Relaxed structures from a DFT study of ZrCp(NMe2)3 adsorbed on Si(100)-(2×1), with one F on each dimer atom

They can include metastable forms and reference structures, such as a clean host or a free molecule. Learned potentials proposed many of the starting structures, and made any amorphous part.

A slab (C11F8H39N3Si56Zr), relaxed in r2SCAN+rVV10 with the first 32 atoms held:
118
Lattice="10.8715 0 0 0 10.8715 0 0 0 34" pbc="T T F"
H 0.805 0.805 5.004
H 6.24 0.804 5
H 1.912 1.912 5.004
H 7.35 1.914 5
H 3.523 3.523 5.004
H 8.957 3.522 5
H 4.63 4.63 5.004
H 10.068 4.632 5
H 0.804 6.24 5
H 6.241 6.241 5.004
H 7.348 7.348 5.004
H 1.914 7.35 5
H 3.522 8.957 5
H 8.959 8.959 5.004
H 4.632 10.068 5
H 10.066 10.066 5.004
Si 0 0 5.927
Si 5.436 0 5.927
Si 2.718 2.718 5.927
Si 8.154 2.718 5.927
Si 0 5.436 5.927
Si 5.436 5.436 5.927
Si 2.718 8.154 5.927
Si 8.154 8.154 5.927
Si 4.077 1.359 7.286
Si 9.513 1.359 7.286
Si 1.359 4.077 7.286
Si 6.795 4.077 7.286
Si 4.077 6.795 7.286
Si 9.513 6.795 7.286
Si 1.359 9.513 7.286
Si 6.795 9.513 7.286
Si 8.131 0.022 8.633
Si 5.452 2.703 8.641
Si 10.852 2.742 8.64
Si 2.704 5.451 8.643
Si 0.033 8.122 8.643
Si 5.413 8.176 8.645
Si 2.736 10.85 8.645
Si 8.169 5.421 8.651
Si 1.363 1.37 9.925
Si 4.08 4.079 9.94
Si 6.772 6.787 9.943
Si 9.513 9.508 9.902
Si 6.793 1.361 10.057
Si 9.528 4.091 10.072
Si 1.38 6.788 10.079
Si 4.064 9.5 10.076
Si 10.864 -0.001 11.222
Si 8.155 8.157 11.231
Si 2.717 2.723 11.267
Si 5.403 5.447 11.296
Si 5.42 0.011 11.441
Si 8.154 2.73 11.435
Si 0.042 5.421 11.483
Si 2.753 8.107 11.496
Si 9.559 1.307 12.684
Si 4.031 1.437 12.728
Si 6.752 4.138 12.713
Si 9.482 6.873 12.7
Si 6.829 9.456 12.682
Si 1.299 9.563 12.677
Si 1.463 4.006 12.784
Si 4.076 6.633 12.849
Si 2.225 0.47 13.891
Si 0.494 2.173 13.909
Si 4.971 3.233 13.95
Si 7.687 5.946 13.883
Si 5.957 7.633 13.878
Si 10.323 8.732 13.883
Si 8.606 10.404 13.872
Si 3.123 4.831 14.29
H 0.454 5.962 14.568
H 2.242 7.828 14.668
F 0.032 2.517 15.418
F 5.533 2.664 15.351
F 8.099 5.58 15.402
F 5.728 8.053 15.43
F 10.625 8.464 15.449
F 2.633 10.824 15.365
F 8.239 10.781 15.392
C 0.867 5.7 15.552
N 2.337 5.908 15.587
C 2.607 7.349 15.587
F 2.835 3.585 15.701
H 3.669 7.543 15.686
H 0.611 4.659 15.758
H 5.61 5.407 16.202
H 0.393 6.343 16.288
H 2.083 7.814 16.423
H 2.274 1.73 16.818
C 5.231 5.292 17.207
H 5.42 3.102 17.554
Zr 2.761 4.781 17.651
C 1.927 1.725 17.844
H 4.731 7.38 17.785
H 0.929 1.265 17.861
C 5.166 4.078 17.933
C 4.779 6.335 18.048
H 10.307 6.488 18.231
H 10.763 4.777 18.316
H 2.599 1.075 18.427
N 1.891 3.067 18.387
N 1.499 6.13 18.591
H 1.026 8.186 18.636
C 0.093 5.764 18.734
H 2.715 7.808 18.988
C 1.693 7.462 19.128
C 4.666 4.369 19.219
C 4.419 5.761 19.288
C 1.511 3.027 19.788
H 10.672 5.75 19.794
H 0.49 2.637 19.908
H 4.482 3.65 20.004
H 4.028 6.288 20.145
H 1.544 4.021 20.238
H 1.459 7.498 20.203
H 2.179 2.369 20.365

A slab (C11F8H39N3Si56Zr), relaxed in r2SCAN+rVV10 with the first 32 atoms held:
118
Lattice="10.8715 0 0 0 10.8715 0 0 0 34" pbc="T T F"
H 0.805 0.805 5.004
H 6.24 0.804 5
H 1.912 1.912 5.004
H 7.35 1.914 5
H 3.523 3.523 5.004
H 8.957 3.522 5
H 4.63 4.63 5.004
H 10.068 4.632 5
H 0.804 6.24 5
H 6.241 6.241 5.004
H 7.348 7.348 5.004
H 1.914 7.35 5
H 3.522 8.957 5
H 8.959 8.959 5.004
H 4.632 10.068 5
H 10.066 10.066 5.004
Si 0 0 5.927
Si 5.436 0 5.927
Si 2.718 2.718 5.927
Si 8.154 2.718 5.927
Si 0 5.436 5.927
Si 5.436 5.436 5.927
Si 2.718 8.154 5.927
Si 8.154 8.154 5.927
Si 4.077 1.359 7.286
Si 9.513 1.359 7.286
Si 1.359 4.077 7.286
Si 6.795 4.077 7.286
Si 4.077 6.795 7.286
Si 9.513 6.795 7.286
Si 1.359 9.513 7.286
Si 6.795 9.513 7.286
Si 8.131 0.023 8.635
Si 5.45 2.705 8.641
Si 10.85 2.742 8.647
Si 2.701 5.449 8.644
Si 8.178 5.416 8.645
Si 0.032 8.121 8.64
Si 5.415 8.173 8.64
Si 2.732 10.859 8.649
Si 1.369 1.384 9.945
Si 4.073 4.072 9.944
Si 6.789 6.79 9.926
Si 9.518 9.509 9.9
Si 6.794 1.369 10.056
Si 9.525 4.089 10.08
Si 1.355 6.769 10.077
Si 4.065 9.501 10.064
Si 10.863 0.001 11.226
Si 8.168 8.151 11.226
Si 2.708 2.748 11.306
Si 5.431 5.439 11.264
Si 5.425 0.007 11.426
Si 8.144 2.737 11.449
Si 0.039 5.398 11.508
Si 2.722 8.118 11.461
Si 9.576 1.326 12.689
Si 4.018 1.393 12.722
Si 6.71 4.124 12.735
Si 9.456 6.843 12.709
Si 1.275 9.537 12.682
Si 6.863 9.482 12.659
Si 4.137 6.715 12.756
Si 1.522 4.081 12.857
Si 2.207 0.445 13.877
Si 0.532 2.191 13.887
Si 7.64 5.946 13.906
Si 5.965 7.695 13.867
Si 10.308 8.695 13.892
Si 8.632 10.414 13.876
Si 4.916 3.18 13.956
Si 3.344 5.049 14.257
H 0.408 5.964 14.753
H 2.234 7.764 14.828
F 0.101 2.415 15.436
F 5.474 2.647 15.374
F 8.063 5.582 15.423
F 5.628 8.2 15.37
F 10.63 8.403 15.45
F 2.568 10.839 15.382
F 8.235 10.778 15.392
F 4.691 5.36 15.562
C 0.892 5.548 15.647
N 2.341 5.771 15.627
H 0.651 4.491 15.707
C 2.573 7.234 15.729
H 3.63 7.463 15.863
H 3.114 2.165 16.182
H 0.467 6.047 16.518
H 1.995 7.633 16.563
H 2.077 3.518 16.679
H 6.494 6.666 16.93
C 2.736 2.723 17.048
H 5.041 1.572 17.59
H 2.092 2.042 17.621
Zr 3.704 5.262 17.648
N 3.821 3.26 17.847
C 5.993 6.384 17.838
H 6.742 4.33 18.171
H 4.75 8.176 18.29
C 4.632 2.197 18.392
C 6.126 5.153 18.501
N 1.929 5.715 18.637
C 5.055 7.172 18.551
H 0.581 7.351 18.623
H 10.825 4.942 18.684
H 2.285 7.792 18.785
H 1.236 3.734 18.854
H 4.032 1.55 19.047
H 5.461 2.595 18.971
C 0.952 4.753 19.109
C 1.542 7.042 19.065
C 5.285 5.179 19.644
C 4.638 6.431 19.683
H 0.847 4.803 20.204
H 1.416 7.093 20.159
H 5.145 4.381 20.357
H 3.925 6.749 20.427

A slab (C11F8H39N3Si56Zr), relaxed in r2SCAN+rVV10 with the first 32 atoms held:
118
Lattice="10.8715 0 0 0 10.8715 0 0 0 34" pbc="T T F"
H 0.805 0.805 5.004
H 6.24 0.804 5
H 1.912 1.912 5.004
H 7.35 1.914 5
H 3.523 3.523 5.004
H 8.957 3.522 5
H 4.63 4.63 5.004
H 10.068 4.632 5
H 0.804 6.24 5
H 6.241 6.241 5.004
H 7.348 7.348 5.004
H 1.914 7.35 5
H 3.522 8.957 5
H 8.959 8.959 5.004
H 4.632 10.068 5
H 10.066 10.066 5.004
Si 0 0 5.927
Si 5.436 0 5.927
Si 2.718 2.718 5.927
Si 8.154 2.718 5.927
Si 0 5.436 5.927
Si 5.436 5.436 5.927
Si 2.718 8.154 5.927
Si 8.154 8.154 5.927
Si 4.077 1.359 7.286
Si 9.513 1.359 7.286
Si 1.359 4.077 7.286
Si 6.795 4.077 7.286
Si 4.077 6.795 7.286
Si 9.513 6.795 7.286
Si 1.359 9.513 7.286
Si 6.795 9.513 7.286
Si 8.132 0.02 8.64
Si 5.453 2.699 8.644
Si 10.856 2.736 8.642
Si 8.176 5.416 8.643
Si 2.699 5.453 8.642
Si 0.02 8.132 8.643
Si 5.416 8.176 8.64
Si 2.738 10.854 8.645
Si 1.362 1.362 9.937
Si 4.074 4.076 9.936
Si 6.794 6.798 9.924
Si 9.509 9.51 9.925
Si 6.793 1.358 10.067
Si 9.519 4.075 10.066
Si 1.361 6.79 10.067
Si 4.079 9.514 10.069
Si 5.436 5.443 11.247
Si 10.867 10.868 11.244
Si 2.718 2.721 11.272
Si 8.149 8.155 11.251
Si 5.435 0.003 11.463
Si 8.156 2.717 11.45
Si 0.009 5.428 11.463
Si 2.722 8.148 11.453
Si 9.567 1.298 12.714
Si 4.024 1.417 12.739
Si 6.743 4.141 12.704
Si 4.136 6.737 12.726
Si 9.453 6.845 12.711
Si 6.851 9.457 12.728
Si 1.3 9.562 12.704
Si 1.421 4.021 12.753
Si 2.205 0.493 13.907
Si 0.498 2.201 13.923
Si 4.955 3.226 13.921
Si 3.235 4.936 13.946
Si 7.651 5.938 13.916
Si 5.942 7.649 13.923
Si 10.368 8.648 13.898
Si 8.664 10.364 13.918
F 2.572 0.033 15.401
F 0.061 2.556 15.43
F 5.457 2.83 15.395
F 2.854 5.388 15.44
F 8.044 5.542 15.422
F 5.554 8.036 15.435
F 10.757 8.234 15.405
F 8.295 10.752 15.433
H 2.716 2.736 16.114
H 2.867 8.548 16.448
H 3.78 1.629 16.998
C 3.148 2.509 17.118
H 10.504 9.861 17.088
H 4.562 10.245 17.125
H 3.794 3.364 17.363
H 0.898 3.876 17.381
H 1.467 8.27 17.491
C 2.526 8.52 17.493
H 9.962 1.56 17.632
H 3.077 7.704 17.984
N 2.125 2.312 18.101
C 4.173 10.126 18.147
C 10.473 10.311 18.068
N 2.76 9.782 18.152
C 1.378 3.532 18.31
C 10.185 0.79 18.356
H 4.777 9.356 18.648
H 4.355 0.195 18.688
H 2.035 4.345 18.652
Zr 1.755 0.456 19.028
H 0.595 3.397 19.059
C 10.726 9.643 19.292
H 0.116 8.602 19.405
C 10.27 0.962 19.759
H 10.107 1.882 20.301
C 10.597 10.582 20.338
N 2.715 0.65 20.866
H 3.466 9.571 20.981
H 2.031 2.621 21.1
H 10.736 10.388 21.391
C 3.307 10.443 21.618
C 2.483 1.815 21.685
H 4.279 10.737 22.042
H 3.423 2.207 22.103
H 1.817 1.599 22.538
H 2.672 10.132 22.465

A slab (C11F8H39N3Si56Zr), relaxed in r2SCAN+rVV10 with the first 32 atoms held:
118
Lattice="10.8715 0 0 0 10.8715 0 0 0 34" pbc="T T F"
H 0.805 0.805 5.004
H 6.24 0.804 5
H 1.912 1.912 5.004
H 7.35 1.914 5
H 3.523 3.523 5.004
H 8.957 3.522 5
H 4.63 4.63 5.004
H 10.068 4.632 5
H 0.804 6.24 5
H 6.241 6.241 5.004
H 7.348 7.348 5.004
H 1.914 7.35 5
H 3.522 8.957 5
H 8.959 8.959 5.004
H 4.632 10.068 5
H 10.066 10.066 5.004
Si 0 0 5.927
Si 5.436 0 5.927
Si 2.718 2.718 5.927
Si 8.154 2.718 5.927
Si 0 5.436 5.927
Si 5.436 5.436 5.927
Si 2.718 8.154 5.927
Si 8.154 8.154 5.927
Si 4.077 1.359 7.286
Si 9.513 1.359 7.286
Si 1.359 4.077 7.286
Si 6.795 4.077 7.286
Si 4.077 6.795 7.286
Si 9.513 6.795 7.286
Si 1.359 9.513 7.286
Si 6.795 9.513 7.286
Si 8.131 0.021 8.641
Si 5.448 2.703 8.643
Si 10.854 2.739 8.647
Si 8.184 5.413 8.638
Si 2.698 5.453 8.645
Si 0.025 8.125 8.641
Si 5.413 8.177 8.641
Si 2.732 10.861 8.646
Si 1.364 1.374 9.949
Si 4.07 4.076 9.942
Si 6.8 6.79 9.909
Si 9.518 9.51 9.915
Si 6.788 1.364 10.062
Si 9.526 4.085 10.076
Si 1.359 6.785 10.077
Si 4.06 9.512 10.066
Si 5.445 5.443 11.239
Si 8.155 8.149 11.232
Si 0.001 10.86 11.246
Si 2.702 2.744 11.302
Si 5.409 0.015 11.444
Si 8.153 2.726 11.443
Si 0.02 5.426 11.498
Si 2.718 8.139 11.465
Si 9.573 1.312 12.692
Si 4.003 1.415 12.747
Si 6.733 4.131 12.709
Si 4.132 6.704 12.711
Si 9.449 6.855 12.724
Si 6.832 9.459 12.67
Si 1.29 9.553 12.729
Si 1.437 4.043 12.833
Si 0.506 2.179 13.937
Si 4.952 3.204 13.944
Si 7.635 5.943 13.908
Si 5.932 7.662 13.88
Si 10.308 8.696 13.915
Si 8.603 10.404 13.872
Si 2.21 0.469 13.952
Si 3.271 4.939 14.063
H 1.623 6.969 14.958
F 10.741 2.496 15.409
F 5.498 2.736 15.386
F 8.023 5.556 15.426
F 5.579 8.101 15.393
F 2.639 10.81 15.409
F 8.136 10.799 15.361
H 3.127 7.727 15.527
F 10.617 8.349 15.462
N 3.038 5.59 15.649
C 2.417 6.903 15.705
F 2.366 2.727 15.756
H 4.977 5.996 16.465
H 0.165 5.489 16.552
H 4.35 4.344 16.716
C 4.076 5.396 16.657
H 1.955 7.067 16.683
H 10.17 10.373 16.936
H 9.219 3.592 17.049
H 9.615 1.166 17.12
H 3.662 1.271 17.25
C 0.098 4.902 17.457
C 10.201 0.381 17.593
Zr 1.383 2.714 17.566
H 3.689 5.694 17.634
C 10 3.902 17.725
N 0.698 0.794 17.836
H 4.973 2.331 17.761
H 1.464 9.704 17.783
C 4.069 1.817 18.107
H 9.695 0.095 18.529
C 1.425 10.574 18.455
C 0.929 5.012 18.593
N 3.104 2.762 18.659
H 1.761 5.689 18.711
H 2.447 10.857 18.698
H 4.372 1.075 18.859
C 10.242 3.388 19.014
H 4.633 3.996 19.411
H 0.934 10.249 19.384
H 9.689 2.595 19.495
C 0.488 4.064 19.549
C 3.709 3.498 19.743
H 3.038 4.261 20.132
H 0.923 3.884 20.52
H 3.987 2.832 20.571

A slab (C11F8H39N3Si56Zr), relaxed in r2SCAN+rVV10 with the first 32 atoms held:
118
Lattice="10.8715 0 0 0 10.8715 0 0 0 34" pbc="T T F"
H 0.805 0.805 5.004
H 6.24 0.804 5
H 1.912 1.912 5.004
H 7.35 1.914 5
H 3.523 3.523 5.004
H 8.957 3.522 5
H 4.63 4.63 5.004
H 10.068 4.632 5
H 0.804 6.24 5
H 6.241 6.241 5.004
H 7.348 7.348 5.004
H 1.914 7.35 5
H 3.522 8.957 5
H 8.959 8.959 5.004
H 4.632 10.068 5
H 10.066 10.066 5.004
Si 0 0 5.927
Si 5.436 0 5.927
Si 2.718 2.718 5.927
Si 8.154 2.718 5.927
Si 0 5.436 5.927
Si 5.436 5.436 5.927
Si 2.718 8.154 5.927
Si 8.154 8.154 5.927
Si 4.077 1.359 7.286
Si 9.513 1.359 7.286
Si 1.359 4.077 7.286
Si 6.795 4.077 7.286
Si 4.077 6.795 7.286
Si 9.513 6.795 7.286
Si 1.359 9.513 7.286
Si 6.795 9.513 7.286
Si 8.126 0.021 8.641
Si 5.453 2.698 8.643
Si 10.858 2.738 8.646
Si 2.7 5.448 8.645
Si 8.176 5.418 8.641
Si 0.022 8.129 8.641
Si 5.417 8.181 8.643
Si 2.74 10.854 8.643
Si 1.374 1.366 9.936
Si 4.075 4.068 9.939
Si 6.798 6.801 9.924
Si 9.507 9.509 9.915
Si 6.786 1.358 10.072
Si 9.513 4.078 10.068
Si 1.361 6.788 10.067
Si 4.079 9.522 10.074
Si 10.863 0.002 11.225
Si 5.433 5.448 11.239
Si 2.737 2.704 11.294
Si 8.159 8.154 11.259
Si 2.726 8.148 11.447
Si 5.424 0.016 11.485
Si 8.144 2.724 11.451
Si 0.009 5.424 11.466
Si 9.57 1.307 12.698
Si 1.428 4.015 12.743
Si 6.715 4.135 12.704
Si 4.122 6.721 12.717
Si 9.466 6.845 12.731
Si 6.852 9.462 12.726
Si 1.299 9.573 12.678
Si 4.033 1.423 12.815
Si 2.189 0.474 13.941
Si 0.494 2.203 13.927
Si 7.644 5.93 13.903
Si 5.936 7.64 13.892
Si 10.38 8.671 13.903
Si 8.67 10.376 13.907
Si 4.912 3.292 13.977
Si 3.157 4.985 14.012
H 0.561 5.311 15.229
F 10.864 2.594 15.406
F 5.531 3.014 15.445
F 8.011 5.545 15.425
F 5.56 8.005 15.417
F 10.776 8.331 15.429
F 2.474 10.705 15.398
F 8.325 10.778 15.428
N 2.635 5.509 15.551
H 5.392 10.868 15.574
F 3.009 2.348 15.964
C 1.276 5.418 16.049
H 4.623 5.701 16.241
C 3.598 5.723 16.619
H 1.016 6.331 16.594
C 5.337 0.021 16.653
H 1.152 4.558 16.719
H 3.441 6.699 17.092
H 3.942 9.229 17.112
H 6.684 1.714 17.171
H 0.116 0.989 17.37
H 3.497 4.938 17.376
C 6.021 0.929 17.499
C 4.585 10.019 17.467
Zr 3.565 1.47 17.704
H 1.144 2.363 17.77
H 0.853 9.599 17.903
C 0.804 1.38 18.13
H 5.644 3.668 18.25
N 1.924 0.481 18.359
C 1.467 10.03 18.708
C 5.687 0.616 18.834
C 4.793 10.395 18.814
H 2.307 9.363 18.888
N 3.772 3.062 19.009
H 0.234 1.561 19.051
C 5.001 3.821 19.12
H 4.8 4.9 19.187
H 0.847 10.052 19.615
H 6.034 1.137 19.713
H 4.34 9.939 19.682
H 5.572 3.546 20.021
H 1.994 2.748 20.092
C 2.899 3.354 20.129
H 2.6 4.413 20.135
H 3.397 3.155 21.09

A slab (C11F8H39N3Si56Zr), relaxed in r2SCAN+rVV10 with the first 32 atoms held:
118
Lattice="10.8715 0 0 0 10.8715 0 0 0 34" pbc="T T F"
H 0.805 0.805 5.004
H 6.24 0.804 5
H 1.912 1.912 5.004
H 7.35 1.914 5
H 3.523 3.523 5.004
H 8.957 3.522 5
H 4.63 4.63 5.004
H 10.068 4.632 5
H 0.804 6.24 5
H 6.241 6.241 5.004
H 7.348 7.348 5.004
H 1.914 7.35 5
H 3.522 8.957 5
H 8.959 8.959 5.004
H 4.632 10.068 5
H 10.066 10.066 5.004
Si 0 0 5.927
Si 5.436 0 5.927
Si 2.718 2.718 5.927
Si 8.154 2.718 5.927
Si 0 5.436 5.927
Si 5.436 5.436 5.927
Si 2.718 8.154 5.927
Si 8.154 8.154 5.927
Si 4.077 1.359 7.286
Si 9.513 1.359 7.286
Si 1.359 4.077 7.286
Si 6.795 4.077 7.286
Si 4.077 6.795 7.286
Si 9.513 6.795 7.286
Si 1.359 9.513 7.286
Si 6.795 9.513 7.286
Si 8.131 0.021 8.641
Si 5.448 2.701 8.643
Si 10.854 2.738 8.646
Si 8.185 5.415 8.64
Si 2.698 5.453 8.644
Si 0.023 8.124 8.642
Si 5.415 8.175 8.642
Si 2.735 10.86 8.645
Si 1.366 1.372 9.944
Si 4.07 4.075 9.938
Si 6.803 6.792 9.915
Si 9.513 9.507 9.916
Si 6.79 1.364 10.064
Si 9.526 4.083 10.077
Si 1.356 6.782 10.076
Si 4.066 9.512 10.065
Si 5.451 5.434 11.237
Si 8.151 8.156 11.246
Si 0.004 10.858 11.237
Si 2.701 2.746 11.296
Si 5.416 0.013 11.45
Si 8.154 2.725 11.449
Si 0.02 5.419 11.499
Si 2.719 8.139 11.455
Si 9.583 1.308 12.686
Si 4.006 1.422 12.736
Si 6.731 4.124 12.723
Si 4.134 6.704 12.693
Si 9.445 6.845 12.723
Si 6.835 9.47 12.7
Si 1.294 9.553 12.718
Si 1.439 4.036 12.836
Si 2.224 0.466 13.941
Si 7.624 5.947 13.912
Si 5.92 7.661 13.881
Si 10.317 8.682 13.899
Si 8.634 10.402 13.885
Si 0.5 2.179 13.951
Si 4.95 3.195 13.962
Si 3.281 4.942 14.049
H 1.548 6.904 14.907
F 10.706 2.521 15.4
F 5.459 2.725 15.415
F 7.984 5.576 15.44
F 5.548 8.075 15.395
F 2.714 10.748 15.354
F 8.277 10.792 15.406
H 3.025 7.734 15.452
F 10.609 8.343 15.451
N 3.022 5.602 15.616
C 2.348 6.888 15.65
F 2.325 2.542 15.975
H 0.278 10.594 16.329
H 10.313 5.184 16.394
H 1.887 7.052 16.627
H 4.382 4.405 16.674
C 3.981 5.415 16.699
H 4.806 6.138 16.651
H 1.123 4.819 16.806
C 0.116 4.969 17.235
C 0.383 0.105 17.332
H 8.502 4.073 17.646
H 9.24 0.935 17.749
Zr 1.196 2.494 17.681
H 3.467 5.537 17.657
H 2.511 10.515 17.811
H 0.178 5.871 17.86
H 4.064 2.088 18
N 10.562 3.81 17.997
C 1.56 0.05 18.121
C 10.243 0.729 18.089
C 9.209 3.942 18.477
C 3.929 2.714 18.888
N 2.622 3.334 18.895
H 4.729 3.469 18.871
H 8.915 3.061 19.044
H 9.106 4.82 19.131
C 1.265 0.63 19.376
C 10.791 1.059 19.353
H 4.098 2.085 19.778
C 2.438 4.183 20.047
H 1.453 4.65 20.022
H 3.199 4.978 20.083
H 1.955 0.749 20.198
H 10.279 1.565 20.158
H 2.524 3.62 20.992
